Task: estimate the r2SCAN+rVV10 result for the reaction O-Sn(OMe)3* + H2O → O-Sn(OH)(OMe)2* + MeOH (co-reactant's ligand exchange; following O-H* + Sn(OMe)4 → O-Sn(OMe)3* + MeOH; the grafted Sn is bonded to one O and one OH of the surface) on (101) surface of α-cristobalite SiO₂ with 4.9 Q³ silanols per nm² (slab area 1.63 nm² per cell).
Answer: saddle-point distance R(H···O) of the bond formed in the reaction 1.23 Å, saddle-point distance R(Sn···O) of the bond formed in the reaction 2.17 Å, saddle-point distance R(O···H) of the bond broken in the reaction 1.23 Å, saddle-point distance R(Sn···O) of the bond broken in the reaction 2.10 Å and lower bound on the imaginary frequency of the transition state 853 cm-1